crystal & symmetry & system & method & computed E$_{g}$^dir [eV] \\
\hline
MgCaSrPAs & Cmc2$_{1}$, orthorhombic & (100) in-plane biaxial strain of +3.6% & r2SCAN & 1.685 \\
C$_{4}$H$_{7}$BrINS$_{2}$ & Cc, monoclinic & external pressure of 3 GPa & HSE06+D3(BJ) & 3.439 \\
AgSr$_{2}$O$_{2}$Br & R$\bar{3}$m, rhombohedral & - & SOGGA & 2.985 \\
ZrTiSe2H2Br2 & R3m & - & GW (G₀W₀@r2SCAN) & 2.528 \\